First-principles data

Compound	System	Theory	Remark	Isotropic part of the ¹³⁹La hyperfine tensor [MHz]	Anisotropic ¹³⁹La hyperfine coupling constant b (A∥ = a + 2b) [MHz]
A-type lanthanum sesquioxide	bismuth dopant on a lanthanum site, charge +1, spin 1/2, about C3v symmetry, nucleus: La with 7 O at 2.35 to 2.74 Å, 3.58 Å from the atom with the most spin, mean of 3 alike	r2SCAN on HSE06 geometries	this charge is never the stable one; the isotropic part lacks core polarization	-5.21	0.20